With r²SCAN, we obtain for Pt3Ni2Fe (Cmmm, no. 65) an average atomic basin volume of iron from Bader analysis of 9.4 Å^3, an average atomic basin volume of nickel from Bader analysis of 10.2 Å^3 and an average atomic basin volume of platinum from Bader analysis of 16.8 Å^3.
Calculations on AlFeLa (C2/m, no. 12) with r²SCAN yield a 3p orbital population per Al atom (occupied states) of 2.2 and an occupied Al 3p band centre relative to E_F of -2.05 eV.
Calculations on RbVO8I2 (P-1, no. 2) with r2SCAN + spin-orbit coupling yield a valence-band spin splitting of 0.00 meV, a valence-band spin-splitting constant of 0.00 eV Å, a conduction-band spin splitting Δ_c of 0.00 meV and a CB spin-splitting coefficient α of 0.00 eV Å.
With r2SCAN+rVV10, we obtain for La3AsTe6 (Cmc21) a distance between the nearest arsenic and tellurium atoms of 2.66 Å and a distance between the nearest lanthanum and tellurium atoms of 3.17 Å.